## Li2UBr6 (C2/m)
r2SCAN+U results
shear modulus: 8.2 GPa
Young's modulus: 20.1 GPa
Poisson ratio: 0.23
density: 4.47 g/cm³
hydrostatic bulk modulus: 11.2 GPa
universal anisotropy index: 0.74